Simulation summary

transition-state theory on HSE06-D3(BJ)//r²SCAN+rVV10 predicts that the reaction O-AlH2(NEtMe2)* + NH3 → O-AlH(NH2)(NEtMe2)* + H2 (co-reactant's ligand exchange; following O-H* + AlH3(NEtMe2) → O-AlH2(NEtMe2)* + H2; the grafted Al is bonded to one O of the surface) on α-cristobalite SiO₂(101) surface with 4.9 single silanol groups/nm² (lateral cell size 1.63 nm²) (remark: r2SCAN+rVV10 missed its lab check on barriers; a lower path may exist) has a log_10 k(300 °C) for barrier crossing by the adsorbed reactant (k in s⁻¹) of 6.4 and a log_10 k(400 °C) for barrier crossing by the adsorbed reactant (k in s⁻¹) of 7.2.